Calculated properties

compound; symmetry; system; theory; remark; result
Nb5Ir4Pd; P4/mmm; -1% uniaxial strain along [001]; r²SCAN; -; "average DOS within approximately ±0.2 eV of the Fermi level 0.776 states/eV per atom; strain energy per atom 1.851 meV atom⁻¹; uniaxial stress (tension positive) -3.439 GPa"
ScMnPt2; P4/mmm; -; DFT-LDA; -; "average DOS within approximately ±0.2 eV of the Fermi level 0.487 states/eV per atom; average Fermi velocity 3.863 10⁵ m/s; electron spin polarization in an energy window around E_F -85.54 %; maximum spin magnetic moment on a single atom 3.625 μ_B"
NbCu7; Fm-3m, No. 225; -; r²SCAN; -; "average DOS within approximately ±0.2 eV of the Fermi level 0.442 states/eV per atom; electron spin polarization in an energy window around E_F 37.12 %; Voigt–Reuss–Hill shear modulus 60.01 GPa; VRH Young's modulus 159.1 GPa; elastic stiffness c11 196.9 GPa; elastic stiffness c12 130.0 GPa"
ZrNbS4; P2/m, No. 10; -; rVV10; -; average DOS within approximately ±0.2 eV of the Fermi level 0.450 states/eV per atom
SrAuGe2; Cmcm; +1% biaxial strain in the (001) plane; r²SCAN; -; "average DOS within approximately ±0.2 eV of the Fermi level 0.342 states/eV per atom; strain energy per atom 0.518 meV atom⁻¹; average of the two in-plane principal stresses (tension taken as positive) 0.516 GPa"
HfWMn4; F-43m, No. 216; cell parameters taken from TiWMn4; WC; -; average DOS within approximately ±0.2 eV of the Fermi level 1.523 states/eV per atom
MnFe3S4; P-42m, No. 111; -; r²SCAN; -; "average DOS within approximately ±0.2 eV of the Fermi level 0.600 states/eV per atom; electron spin polarization in an energy window around E_F 12.90 %; maximum spin magnetic moment on a single atom 3.531 μ_B"
MnRh5Co2; I4/mmm, No. 139; -; HSE; -; "average DOS within approximately ±0.2 eV of the Fermi level 0.557 states/eV per atom; electron spin polarization in an energy window around E_F -15.05 %; maximum spin magnetic moment on a single atom 4.142 μ_B"
Zr2RuGe2; P4/mbm; -1% uniaxial strain along [110]; r2SCAN+SOC; -; "average DOS within approximately ±0.2 eV of the Fermi level 0.300 states/eV per atom; strain energy per atom 1.497 meV atom⁻¹; uniaxial stress (tension positive) -2.726 GPa"
TaNb2W4Cr; R-3m, No. 166; -; GGA-PBEsol; -; "average DOS within approximately ±0.2 eV of the Fermi level 0.537 states/eV per atom; Voigt–Reuss–Hill shear modulus 104.5 GPa; VRH Young's modulus 276.5 GPa; elastic stiffness c11 390.2 GPa; elastic stiffness c12 190.5 GPa; elastic stiffness c13 198.3 GPa"
PdSi; P63/mmc, No. 194; at 3 GPa; r²SCAN; -; "average DOS within approximately ±0.2 eV of the Fermi level 0.451 states/eV per atom; average Fermi velocity 7.242 10⁵ m/s; Voigt–Reuss–Hill shear modulus 34.32 GPa; VRH Young's modulus 96.64 GPa; enthalpy relative to the Pnma phase 173.6 meV atom⁻¹; Poisson's ratio (Voigt–Reuss–Hill average) 0.408"
AlSb; Cmcm, No. 63; -; r²SCAN; doubtful: it relaxed to a cell whose proportions differ from the given one's by over 8%; "average DOS within approximately ±0.2 eV of the Fermi level 0.378 states/eV per atom; average Fermi velocity 7.574 10⁵ m/s"